Computed values

Formula	Space group	System	Theory	Result
SrVCoP2	I-4m2	-	vdW-DF-cx	DOS within ~0.2 eV of E_F 0.844 states/eV per atom; spin polarisation of the electronic states near the Fermi level 27.00 %; maximum local spin moment 0.425 Bohr magnetons
HfCoNiIn	F-43m	(110) surface, 8.7 Å film	AM05	DOS within ~0.2 eV of E_F 0.811 states/eV per atom; maximum local spin moment 0.001 Bohr magnetons